formula	system	method	remark	result
AlN(10-10), with one NH2 on each top Al and one H on each top N	band of the symmetric N-H stretch of weakly hydrogen-bonded NH2 bonded to Al (2 modes per cell) at the reacting site before the step N-H* + N-Hf(NH2)3* → (N)2Hf(NH2)2* + NH3 (earlier: HfCl4 binds at N-H and loses Cl as HCl, then NH3 replaces the grafted group's Cl with NH2, releasing HCl (three times)), 0.9 nm² cell	GGA-PBEsol	not checked against measurements; another conformer than in r2SCAN+rVV10	IR intensity per cell with the field normal to the surface 14 km/mol
bare Mo(110) surface	band of the umbrella of CH3 bonded to C (the higher in wavenumber of 2 such; 2 modes per cell) at the reacting site after the step Ru(dmbd)(CO)3 → Ru(dmbd)(CO)2* + CO* (dmbd = 2,3-dimethylbutadiene), in-plane cell area of 1.1 nm²	GGA-PBEsol	not checked against measurements; the product may have lower forms	IR intensity per cell with the field normal to the surface 0.7 km/mol
bare Ru(0001) surface	band of the antisymmetric N-C stretch of CH3 bonded to N (mixed with the rock of CH3 bonded to N; one mode per cell) at the reacting site before the step SiMe3* → SiMe2* + Me* (earlier: SiMe3(NMe2) dissociates at its bond to NMe2), in-plane cell area of 1.0 nm²	r2SCAN+rVV10	not checked against measurements	IR intensity per cell with the field normal to the surface 0.0 km/mol
amorphous Si3N4 with 4.3 NH2 and 4.3 NH per nm²	band of the Si-N stretch of NH2 bonded to Si (the lower in wavenumber of 2 such; one mode per cell) at the reacting site after the step N-H* + HfCl4 → N-HfCl3* + HCl, 1.2 nm² cell	rev-vdW-DF2	not checked against measurements; one small patch, and a learned potential made the glass; the product may have lower forms	IR intensity per cell with the field normal to the surface 14 km/mol
bare silicon (001) surface with a 2×1 reconstruction	band of the Ge-Si stretch of SiH bonded to two Cl and Ge (one mode per cell) at the reacting site after the step SiH2Cl2(g) → SiHCl2* + H* (at the two atoms of one dimer (bare Ge and bare Ge)), in-plane cell area of 2.4 nm²	r2SCAN+rVV10	not checked against measurements; the product may have lower forms	IR intensity per cell with the field normal to the surface 0.1 km/mol
SiO2(101) (α-cristobalite, 4.9 single silanols/nm²)	band of the O-H stretch of weakly hydrogen-bonded OH bonded to Si (the higher in wavenumber of 2 such; one mode per cell) at the reacting site before the step In-O-H* + HfCl4 → In-O-HfCl3* + HCl (earlier: InMe3 binds at O-H and loses Me as CH4, then H2O replaces the grafted group's Me with OH, releasing CH4 (twice)), in-plane cell area of 1.6 nm²	GGA-PBEsol	not checked against measurements; rough, from few k-points	in-plane IR intensity per cell (x + y) 400 km/mol
bare W(110)	band of the Mo-O stretch of O bonded to Mo and W (mixed with the W-O stretch of O bonded to Mo and W; one mode per cell) at the reacting site after the step MoO2Cl2 → MoO2Cl* + Cl*, 1.1 nm² cell	rev-vdW-DF2	not checked against measurements; the product may have lower forms	IR intensity per cell with the field normal to the surface 2.5 km/mol
a-InGaZnO4 (6.9 OH/nm²)	band of the rock of SiH2 bonded to two O (mixed with the skeletal bend at SiH2 bonded to two O; one mode per cell) at the reacting site after the step O-H* + O-SiH2(NHtBu)* → (O)2SiH2* + tBuNH2 (earlier: SiH2(NHtBu)2 binds at O-H and loses NHtBu as tBuNH2), in-plane cell area of 1.2 nm²	rev-vdW-DF2	not checked against measurements; one small patch, and a learned potential made the glass; the product may have lower forms	IR intensity per cell with the field normal to the surface 25 km/mol